Relaxed structures from a DFT study of Ga on Si's site next to N on O's site in SiO2 (P3221)

They can include metastable forms and reference structures, such as a clean host or a free molecule. Learned potentials proposed many of the starting structures, and made any amorphous part.

A periodic cell (GaNO95Si47, charge +1, net moment 1 μB), relaxed in r2SCAN:
144
Lattice="-12.2978 4.2601 0 -2.4596 -12.7802 0 7.3787 4.2601 10.8319" pbc="T T T"
Si -10.894 -1.983 0.039
Si -8.428 -6.303 0.055
Si -3.589 -6.233 0.066
O -4.737 -10.038 0.486
O -2.221 -10.273 0.626
O -6.913 -6.118 0.573
O -2.066 -6.094 0.579
O -9.409 -1.793 0.618
O -4.544 -1.759 0.582
O -7.039 2.424 0.62
O -11.962 2.523 0.629
O -11.568 -5.806 0.713
O -2.102 -2.601 1.072
O -9.511 1.755 1.138
O -6.976 -2.502 1.206
O -11.888 -2.365 1.242
O -4.591 1.772 1.181
O -9.277 -6.801 1.334
O -4.498 -6.697 1.311
Si -3.665 -10.461 1.573
Si -3.519 -2.217 1.741
Si -1.079 -6.441 1.82
Si -8.446 -2.272 1.83
Si -10.955 2.03 1.795
Si -6.054 2.006 1.824
Si -10.773 -6.516 1.902
Si -6.003 -6.49 1.865
O -1.499 0.865 2.213
O -11.41 -7.899 2.447
O -1.484 -7.844 2.497
O -9.003 -3.638 2.481
O 0.794 -3.586 2.474
O -4.084 -3.509 2.518
O -6.534 0.637 2.524
O -6.508 -7.847 2.575
O -3.482 -9.476 2.801
O -3.322 -0.983 2.764
O -6.011 -5.276 2.932
O -1.147 -5.273 2.929
O 1.45 -1.105 2.948
O -6.003 3.184 2.926
O -8.41 -1.143 2.983
O -10.766 -5.48 3.141
Si -2.418 0.181 3.404
Si -7.544 -8.485 3.647
Si -2.525 -8.432 3.574
Si -5.059 -4.17 3.621
Si -0.173 -4.184 3.62
Si -7.514 0.018 3.648
Si -9.894 4.273 3.614
Si -9.909 -4.235 3.683
O -3.493 -7.274 4.112
O -3.41 1.243 4.117
O -8.487 1.152 4.248
O 1.445 1.167 4.212
O -8.495 -7.335 4.257
O -10.91 -3.109 4.264
O -5.988 -3.039 4.296
O -1.084 -3.03 4.292
O -1.468 -0.444 4.556
O -1.749 -9.159 4.782
O 0.726 -4.871 4.77
O -4.158 -4.832 4.79
O -9.007 3.635 4.82
O -8.953 -4.783 4.869
O -6.619 -0.566 4.867
O -4.263 3.596 4.859
Si -3.594 -6.237 5.338
Si -1.091 -1.803 5.341
Si -8.528 -6.233 5.442
Si 1.27 -6.242 5.414
Si -3.669 2.199 5.406
Si 1.27 2.237 5.406
Si -6.118 -1.965 5.487
Si -8.563 2.216 5.461
O -2.133 -6.032 5.975
O 0.343 -1.608 6.041
O -7.05 -6.082 6.06
O -9.571 -1.72 6.056
O -2.256 2.466 6.133
O 2.69 2.5 6.116
O -4.695 -1.717 6.218
O -7.14 2.311 6.217
O -4.57 -6.883 6.446
O -2.14 -2.125 6.544
O -4.678 1.53 6.507
O 0.223 1.67 6.507
O 0.292 -6.752 6.599
O 2.695 -2.566 6.582
O -7.138 -2.494 6.614
O -7.106 6.049 6.576
Si -5.998 -6.639 7.141
Si -1.196 -6.543 7.184
Si -8.612 -2.289 7.216
Si -3.575 -2.266 7.221
Si 1.253 -2.241 7.217
Si -1.195 1.936 7.221
Si 3.731 1.975 7.232
Si -6.058 1.833 7.309
O -3.843 -3.767 7.733
O -1.711 -7.935 7.816
O 3.164 -7.934 7.837
O 0.606 -3.607 7.782
O -4.055 4.761 7.784
O -1.746 0.542 7.873
O 3.246 0.566 7.856
O -6.54 0.497 8.169
O -5.823 -5.53 8.296
O -1.23 -5.403 8.331
O 3.701 -5.434 8.409
O 1.386 -1.192 8.438
O -5.881 3 8.408
O -1.053 3.017 8.408
O 3.788 3.062 8.427
O -3.62 -1.249 8.609
Si -4.875 -4.372 8.863
Si 2.275 -8.568 9.029
Si -0.301 -4.249 8.955
Si 2.324 -0.028 9.044
Si -4.965 4.197 8.988
Si -0.138 4.204 9.01
Si 4.571 -4.32 9.137
Si -2.55 -0.033 9.134
O -5.78 -3.135 9.321
O -5.882 5.371 9.601
O 1.349 -7.42 9.682
O -1.185 -3.102 9.667
O 1.381 1.116 9.674
O -1.091 5.331 9.654
O 3.705 -3.143 9.764
O -3.546 1.055 9.78
Ga -5.049 -1.688 10.037
O -4.016 -4.919 10.116
O 0.625 -4.9 10.095
O -3.997 3.628 10.15
O 3.279 -0.61 10.22
O 0.822 3.625 10.173
O 5.722 3.601 10.153
O -1.582 -0.64 10.258
N -6.805 -0.934 10.447
Si 1.196 -6.238 10.758
Si 6.288 2.22 10.773
Si 1.357 2.251 10.826
Si -1.116 6.468 10.801

A periodic cell (GaNO95Si47, charge -1, net moment 1 μB), relaxed in r2SCAN:
144
Lattice="-12.2978 4.2601 0 -2.4596 -12.7802 0 7.3787 4.2601 10.8319" pbc="T T T"
Si -6.052 -10.508 0.004
Si -8.483 -6.273 0.032
Ga -13.392 -6.178 0.015
Si -1.165 -1.992 0.019
O -6.987 -6.021 0.593
O -2.16 -6.012 0.604
O -11.685 -5.905 0.565
O -9.553 -1.771 0.646
O -7.086 2.522 0.618
O -4.6 -10.286 0.655
O -4.632 -1.767 0.65
O -12.007 2.498 0.662
O -9.536 1.764 1.148
O -4.572 -6.768 1.189
O -12.003 -2.526 1.167
O -7.087 -2.499 1.158
O -2.176 -2.482 1.186
O -4.625 1.786 1.151
O -9.363 -6.781 1.286
N -2.054 -11.202 1.423
Si -10.89 -6.505 1.793
Si -6.045 -6.536 1.801
Si -1.177 -6.543 1.774
Si -8.544 -2.26 1.808
Si -3.644 -2.286 1.821
Si -10.986 2.004 1.809
Si -6.088 2.018 1.782
Si -3.641 -10.827 1.858
O -11.483 -7.89 2.403
O -6.589 -7.917 2.433
O -1.707 -7.914 2.434
O -4.152 -3.689 2.437
O -11.498 0.608 2.441
O -6.607 0.628 2.416
O -1.892 0.622 2.449
O -9.043 -3.644 2.459
O -1.094 -5.413 2.937
O -3.586 -9.683 3.018
O -10.851 -5.462 3.05
O -6.018 -5.43 2.983
O -3.631 -1.214 3.032
O -8.468 -1.134 2.966
O 1.392 -1.149 2.977
O -6.02 3.123 2.96
Si -7.528 -8.525 3.601
Si -2.625 -8.533 3.609
Si -9.95 -4.276 3.641
Si -5.083 -4.282 3.621
Si -0.151 -4.278 3.587
Si -7.52 0.01 3.598
Si -9.978 4.299 3.557
Si -2.716 -0.038 3.652
O -3.548 -7.373 4.243
O -1.078 -3.122 4.226
O -8.446 1.155 4.25
O -8.45 -7.379 4.26
O -10.89 -3.131 4.278
O -6.009 -3.126 4.255
O -3.657 1.069 4.348
O 1.394 1.156 4.262
O -6.564 -0.614 4.74
O -9.04 3.678 4.728
O -1.676 -9.126 4.779
O -8.983 -4.853 4.803
O -4.156 -4.893 4.796
O 0.771 -4.898 4.762
O -1.707 -0.634 4.767
O -4.128 3.62 4.755
Si -8.506 -6.262 5.425
Si -3.617 -6.278 5.425
Si 1.316 -6.262 5.428
Si -6.068 -1.995 5.413
Si -1.157 -2.011 5.399
Si -8.528 2.306 5.385
Si 1.31 2.269 5.419
Si -3.648 2.248 5.452
O 0.297 -1.748 6.045
O -7.07 2.583 6.018
O -7.043 -6.058 6.062
O -2.158 -6.023 6.063
O -4.609 -1.777 6.063
O -9.543 -1.725 6.092
O -2.173 2.461 6.068
O 2.759 2.519 6.083
O -4.602 -6.835 6.578
O 0.303 -6.77 6.581
O -7.091 -2.466 6.564
O -2.147 -2.54 6.556
O 2.764 -2.453 6.55
O -4.641 1.823 6.649
O 0.299 1.764 6.578
O -7.068 6.032 6.581
Si -6.056 -6.579 7.232
Si -1.151 -6.519 7.225
Si -3.603 -2.312 7.216
Si 1.31 -2.234 7.208
Si -6.132 2.039 7.22
Si -1.158 1.981 7.234
Si 3.774 2.011 7.23
Si -8.526 -2.225 7.255
O -4.097 -3.724 7.81
O -6.718 0.654 7.77
O -1.675 -7.901 7.87
O -9.051 -3.627 7.865
O 0.789 -3.617 7.854
O -1.655 0.597 7.891
O 3.26 0.627 7.88
O -4.163 4.824 7.857
O -5.968 -5.484 8.396
O -1.065 -5.398 8.384
O 3.817 -5.384 8.428
O -3.503 -1.194 8.378
O 1.371 -1.114 8.373
O -6.089 3.131 8.415
O -1.091 3.119 8.385
O 3.847 3.125 8.397
Si 2.323 -8.505 9.034
Si -5.1 -4.246 8.99
Si -0.131 -4.249 9.025
Si -2.595 -0.047 9.049
Si 2.299 0.026 9.035
Si -7.571 0.08 9.036
Si -5.102 4.243 9.039
Si -0.166 4.273 9.028
O -6.069 -3.095 9.46
O 3.727 -3.004 9.569
O 1.353 1.186 9.638
O -1.101 5.428 9.649
O 1.374 -7.37 9.673
O -1.076 -3.126 9.687
O -3.533 1.111 9.665
O -6.01 5.407 9.689
O 0.819 -4.864 10.178
O -4.164 -4.844 10.185
O -1.645 -0.637 10.216
O 3.194 -0.56 10.247
O -6.625 -0.327 10.232
O -4.163 3.604 10.187
O 0.762 3.668 10.208
O 5.702 3.651 10.205
Si 3.746 -1.975 10.811
Si -3.629 2.223 10.828
Si 1.288 2.276 10.829
Si -1.174 6.557 10.81
